Simulation summary

1. BaCdAg$_{2}$Zn [F222]: HSE06 calculated band gap 0.00 eV